Formula & Case & Method & Remark & Bader charge of the In atom [e] & Total Bader charge on the ligands [e] & Outward relaxation of the In atom [Å] & Bond length from the In atom to its nearest bonded surface atom [Å] & N$_{b}$(In–surface), remaining \\
\hline
fluorinated bixbyite In$_{2}$O$_{3}$(111) with 3.4 F/nm² & top In atom (originally bonded to 3 O and 3 F) carrying 2 acac (the surface has 2 F fewer), surface unit cell of 1.78 nm² & r2SCAN+rVV10 & a state may be metastable & 1.98 & -1.38 & 0.07 & 2.08 & 4 \\